formula	symmetry	system	functional	WF [eV]
(001) ordered Hf0.4Ti0.6N surface	Immm, orthorhombic	15.3 Å film	PBEsol	3.62